We ran optB88-vdW on Ni3Al2Sn (P-3m1) (remark: doubtful: it includes the strain energy of another functional's geometry) and found that its formation enthalpy is -0.3 eV/atom. We ran TM on SrCu2O2 (I41/amd) and found that its formation enthalpy is -1.4 eV/atom. When Pb2CdS3 (Immm) is calculated with DFT-PBEsol, the formation enthalpy is -0.5 eV/atom. We ran DFT-PBEsol on Al3NPAs (Imm2) and found that its formation enthalpy is -0.6 eV/atom. We ran DFT-PBEsol on Zr6PtIn (Pm-3) and found that its formation enthalpy is -0.4 eV/atom. We ran DFT (r2SCAN) on TaNb3AsP3 (Pmm2) and found that its formation enthalpy is -1.0 eV/atom. We ran revTPSS on MoNi (Pmma) (remark: doubtful: it includes the strain energy of another functional's geometry) and found that its formation enthalpy is 0.0 eV/atom. When ordered AgInTe1.5Se0.5 (C2) is calculated with SevenNet-0 (machine-learned potential), the formation enthalpy is -0.3 eV/atom. We ran PET-OMAD-S (machine-learned potential) on Sc4Ga3Si5 (Cm) and found that its formation enthalpy is -0.5 eV/atom. When LaYIn2Sc4Te4 (I4mm) is calculated with AM05, the formation enthalpy is -0.7 eV/atom. When H5NF2 (Imm2) is calculated with PET-MAD-S 1.6+D3(BJ) (machine-learned potential), the formation enthalpy is -1.1 eV/atom. When H5NF2 (solid, Pmna) is measured, the formation enthalpy is -191.9 kcal/mol (single crystal, 298 K). We ran hybrid DFT (HSE06) on HfCuAl (P4/nmm) and found that its formation enthalpy is -0.3 eV/atom. We ran rev-vdW-DF2 on Sr4PbTe4Se (Cm) (remark: doubtful: it includes the strain energy of another functional's geometry) and found that its formation enthalpy is -1.6 eV/atom. We ran hybrid DFT (HSE06) on TiNbCu3Al (Amm2) and found that its formation enthalpy is 0.0 eV/atom. When Ba2Zn2Sb2O (P63/mmc) is calculated with r2SCAN+D3(BJ)-ATM, the formation enthalpy is -1.3 eV/atom. When NaNbF6 (Fm-3m) is calculated with AM05, the formation enthalpy is -3.2 eV/atom.